First-principles data

## orthorhombic Sr3PtAl2InSn2 in Amm2
r2SCAN results
density: 6.113 g/cm³
mean distance to the nearest neighbour: 2.968 Å
lattice constant a: 4.646 Å
lattice constant b: 13.06 Å
lattice constant c: 7.735 Å
mean distance from In to its 6 nearest neighbours: 3.014 Å

## monoclinic Cu3Pd5Sn3 in Cm
r2SCAN results
density of states within about 0.4 eV of the Fermi level: 0.341 states/eV per atom

## orthorhombic AgCoF4 in Cmmm
PBEsol+U results
remark: not the ground state
net moment: 0.67 μB/atom

## tetragonal Ti2IrRhNi2Al2 in P-4m2, neutral titanium on the aluminum site (TiAl), supercell size: 32 atoms, reference: pure elements
r2SCAN results
defect formation energy: 0.97 eV

## orthorhombic ordered CaPb2Te0.5Se1.5S in Pmm2
r²SCAN-L results
remark: doubtful: it includes the strain energy of another functional's geometry
energy of formation: -1.14 eV/atom

## monoclinic Ti5Se8 in C2/m, neutral titanium monovacancy (VTi) (site 2 of 3), 26 atoms per supercell
HSE06 results
density of states within about 0.4 eV of the Fermi level: 0.258 states/eV per atom

## orthorhombic WTiV2O8 in Cmmm, niobium incorporated on the vanadium sublattice (Nb_V), substituted fraction x = 1/4
r2SCAN results
lattice constant a: 6.560 Å
lattice constant b: 6.648 Å
lattice constant c: 5.933 Å
mean distance from the doped site to its 6 nearest neighbours: 1.992 Å
change in volume per atom: 2.885 %

## Fe13Ge3 in Pm-3m, Mn substituting for Ge, 1 in 6
MS1 results
remark: doubtful: it includes the strain energy of another functional's geometry
substitution energy: 0.67 eV

## tetragonal NiTa2O6 in P42/mnm, antimony incorporated on the tantalum sublattice (SbTa), substituted fraction x = 1/8
B3LYP results
calculated widest gap near the Fermi level: 4.411 eV
calculated gap between filled and empty levels: 4.411 eV
net spin moment of the cell: 8 μB
largest spin moment on one atom: 1.729 μB

## orthorhombic ZrNiSi2 (001) in Cmcm, 13.4-Å-thick slab
HSE06 results
density of states within about 0.2 eV of the Fermi level: 0.220 states/eV per atom

## tetragonal ScAg4 (110) in I4/m, 13.8-Å-thick slab
AM05 results
work function: 3.99 eV

## orthorhombic InTaO4 in Pnc2, neutral oxygen interstitial (O_i), supercell size: 24 atoms, reference: pure elements
LAK results
remark: doubtful: it includes the strain energy of another functional's geometry
defect formation energy: 2.14 eV

## tetragonal Ca2Ir3PdGe4 in P-4m2
HSE12s results
density of states within about 0.4 eV of the Fermi level: 0.443 states/eV per atom

## monoclinic LaLuW3O12 in Cc
PET-OMAD-S (machine-learned potential) results
transverse speed of sound in a polycrystal: 1.832 km/s
elastic Debye temperature: 249.8 K

## rhombohedral RuIr2Co2 in R-3m
PBEsol results
lowest optical phonon at the zone centre (negative if imaginary): 82.79 cm⁻¹

## trigonal AcCuTeO6 in P312, neutral actinium interstitial (Ac_i), 27 atoms per supercell
r2SCAN results
remark: doubtful: two programs disagree under PBEsol
net spin moment of the cell: 3 μB

## Fe4CoAl, (110) film, about 8 Å thick, with Sn for the outermost Al
HSE06 results
remark: doubtful: the cells may be in different spin or electronic states, so their differences needn't come from the stated change
density of states within about 0.2 eV of the Fermi level: 0.336 states/eV per atom
spin polarisation near the Fermi level: -9.63 %

## orthorhombic Ta2NbWRu2 in Cmmm, neutral tantalum monovacancy (VTa), supercell size: 24 atoms, reference: pure elements
HSE06 results
remark: doubtful: it includes the strain energy of another functional's geometry
defect formation energy: 2.91 eV

## Ni2AuIn4, slab cut parallel to the (10-11) plane, ~7 Å thick, indexed on the ordered crystal's axes, outermost In replaced by Sn
PBEsol results
work function: 4.25 eV

## MgHgSn2P4 in I-4, Se substituting for P, 1 in 16
r2SCAN results
substitution energy: 0.09 eV

## TaSnPtS6 in P1
rVV10 results
remark: doubtful: it relaxed to a cell whose proportions differ from the given one's by over 8%
density of states within about 0.4 eV of the Fermi level: 0.313 states/eV per atom

## BaAgCuSb2 in P4/nmm
r2SCAN results
volume: 25.2 Å³/atom

## α-PbO2-type TiO2 (110), 7.0-Å-thick slab
vdW-DF-C09 results
remark: doubtful: it includes the strain energy of another functional's geometry
surface energy: 1.31 J/m2
experiment: TiO2 (rutile, P42/mnm): mean surface energy 2.2 J/m² (anhydrous surface)

## monoclinic SrYAu2Zn2 in C2/m
SOGGA11 results
density of states within about 0.4 eV of the Fermi level: 0.652 states/eV per atom

## Au3Ag8, slab cut parallel to the (100) plane, thickness ≈ 9 Å, indexed as {510} in the underlying cubic cell, Cu substituted for the outermost Ag
LDA results
density of states within about 0.2 eV of the Fermi level: 0.257 states/eV per atom

## tetragonal TiNiGe2 (100) in P4/nmm, 11.0-Å-thick slab
r²SCAN+rVV10 results
surface energy: 1.96 J/m2

## tetragonal Au4Al in I4/m
PBEsol results
density of states within about 0.4 eV of the Fermi level: 0.280 states/eV per atom

## monoclinic Ga6Al2NP7 in Pm, neutral phosphorus monovacancy (VP) (site 5 of 7), 32 atoms per supercell
PBEsol results
remark: doubtful
net spin moment of the cell: 0.333 μB
largest spin moment on one atom: 0.047 μB

## monoclinic BaSbAs2 in C2/m, neutral interstitial hydrogen (H_i), supercell size: 32 atoms, reference: pure elements
r²SCAN+SOC results
remark: doubtful: it includes the strain energy of another functional's geometry
defect formation energy: 0.97 eV

## α-Cu3V2O8 in P-1, Sn substituting for V, 1 in 4
PBEsol results
remark: doubtful
substitution energy: 4.58 eV

## Ca3Mg7Zn2 in R-3m
r2SCAN results
density of states within about 0.4 eV of the Fermi level: 0.550 states/eV per atom

## cubic Fr2NaTlCl6 in Fm-3m
HSE06 results
remark: doubtful
calculated widest gap near the Fermi level: 3.109 eV